Simulation summary

La6PtSe3S2 (C2/m) by HSE06 hybrid DFT → calculated band gap with spin-orbit coupling 0.00 eV
LaCu$_{2}$Al$_{4}$ (Pnma, #62) by r2SCAN meta-GGA → field gradient Vzz (La) 4.64 ×10²¹ V/m², field gradient's asymmetry (La) 0.67, quadrupole coupling size (La) 23.1 MHz, highest NQR line (La) 4.71 MHz